At the MS1 level, Sc4As3Se (space group Pm-3m, no. 221) shows an electronic DOS in a window of about ±0.4 eV centered on the Fermi energy of 0.244 states/eV per atom. According to HSEsol, GaPdRhBa2 (space group P4/nmm, no. 129) has an electronic DOS in a window of about ±0.4 eV centered on the Fermi energy of 0.359 states/eV per atom. At the OFR2 level, Cd substituting for Nb (site 1 of 3) in BaNb7O9 (space group P4/mmm) (1 in 14) (remark: doubtful) shows an electronic DOS in a window of about ±0.4 eV centered on the Fermi energy of 0.248 states/eV per atom. At the SOGGA11 level, Co substituting for Cu (next to 4 Ag, 4 Ni and 4 Sn) in Ni3Ag7Cu2Sn4 (space group Pm) (1 in 4) shows an electronic DOS in a window of about ±0.4 eV centered on the Fermi energy of 0.489 states/eV per atom, a near-EF spin polarization of -2.81 %, a total magnetic moment per cell of 0.248 μ_B and a maximum site-projected spin moment of 0.249 μ_B.